DFT results

formula	case	functional	remark	RA_↑ [fΩ m²]	spin-down RA product [fΩ m²]
Mn at a symmetric tilt GB (Σ11, GB plane (113), rotation axis [1-10]) in Mo (bcc)	substitutional solute on the Mo site, 1.01 atoms nm⁻²	LDA + Landauer transport	the same calculation in r2SCAN missed its lab check on pure metals' clean boundaries; what a magnetic solute adds depends strongly on the functional; the functionals differ on the solute's moment; may not be converged; its magnetic state is unsure	1.65	1.65